Within r2SCAN+rVV10, a free-standing wurtzite (P6_3mc) AlN(0001) slab with 7 cation layers (bare surfaces) (remark: not checked against measurements; it may have no barrier to the lower form; only metastable) is found to have a layer-averaged cation Bader charge (cation layer 1, numbered from the positive face of the polarisation) of 2.09 e, a layer-averaged cation Bader charge (cation layer 2, numbered from the positive face of the polarisation) of 2.42 e, a layer-averaged cation Bader charge (cation layer 3, numbered from the positive face of the polarisation) of 2.42 e, a layer-averaged cation Bader charge (cation layer 4, numbered from the positive face of the polarisation) of 2.42 e, a layer-averaged cation Bader charge (cation layer 5, numbered from the positive face of the polarisation) of 2.42 e and a layer-averaged cation Bader charge (cation layer 6, numbered from the positive face of the polarisation) of 2.42 e.
a freestanding (111)-oriented ZrO2 thin film 5 cation layers thick, cut from the ferroelectric orthorhombic Pca2_1 phase (slab at -3% equibiaxial strain, polar axis along [001], coverage of 1 OH⁻ (positive face) and 1 H⁺ (negative face) per 43 Å²) was studied in r2SCAN+rVV10 (remark: not checked against measurements), where its layer-averaged cation Bader charge (cation layer 1, numbered from the positive face of the polarisation) equals 2.65 e, its layer-averaged cation Bader charge (cation layer 2, numbered from the positive face of the polarisation) equals 2.67 e, its layer-averaged cation Bader charge (cation layer 3, numbered from the positive face of the polarisation) equals 2.68 e, its layer-averaged cation Bader charge (cation layer 4, numbered from the positive face of the polarisation) equals 2.68 e and its layer-averaged cation Bader charge (cation layer 5, numbered from the positive face of the polarisation) equals 2.65 e.
a free-standing (001) film of 6 cation layers cut from β (C2/m) Ga2O3 (indexed on a 12.2 × 3.0 × 5.8 Å cell, in-plane lattice relaxed, with areas as cut, bare) was studied in r2SCAN+rVV10 (remark: not checked against measurements), where its mean cation Bader charge QB in cation layer 1 from the surface, averaged over the upper and lower faces equals 1.90 e, its mean cation Bader charge QB in cation layer 2 from the surface, averaged over the upper and lower faces equals 1.95 e and its mean cation Bader charge QB in cation layer 3 from the surface, averaged over the upper and lower faces equals 1.96 e.
Within r2SCAN+rVV10, a free-standing (110) film of 4 cation layers cut from tetragonal (P42/nmc) Hf0.5Zr0.5O2 (indexed on a 3.6 × 3.6 × 5.2 Å cell, Hf and Zr in alternate planes, in-plane lattice relaxed, with areas as cut, bare, held to its symmetry) (remark: not checked against measurements; keeps its phase only while its symmetry is held) is found to have a mean cation Bader charge QB in cation layer 1 from the surface, averaged over the upper and lower faces of 2.59 e and a mean cation Bader charge QB in cation layer 2 from the surface, averaged over the upper and lower faces of 2.66 e.
a freestanding (111)-oriented HfO2 thin film 5 cation layers thick, cut from the ferroelectric orthorhombic Pca2_1 phase (polar c axis, 1 × (3 O → 2 N) per 45 Å² cell on each surface) was studied in r2SCAN+rVV10 (remark: not checked against measurements), where its layer-averaged cation Bader charge (cation layer 1, numbered from the positive face of the polarisation) equals 2.57 e, its layer-averaged cation Bader charge (cation layer 2, numbered from the positive face of the polarisation) equals 2.60 e, its layer-averaged cation Bader charge (cation layer 3, numbered from the positive face of the polarisation) equals 2.66 e, its layer-averaged cation Bader charge (cation layer 4, numbered from the positive face of the polarisation) equals 2.64 e and its layer-averaged cation Bader charge (cation layer 5, numbered from the positive face of the polarisation) equals 2.55 e.
Within r2SCAN+rVV10, a (100) slab in vacuum with 8 cation layers cleaved from bulk rock-salt ZnO (space group Fm-3m) (bare surfaces) (remark: not checked against measurements) is found to have a mean cation Bader charge QB in cation layer 1 from the surface, averaged over the upper and lower faces of 1.30 e, a mean cation Bader charge QB in cation layer 2 from the surface, averaged over the upper and lower faces of 1.31 e, a mean cation Bader charge QB in cation layer 3 from the surface, averaged over the upper and lower faces of 1.32 e and a mean cation Bader charge QB in cation layer 4 from the surface, averaged over the upper and lower faces of 1.32 e.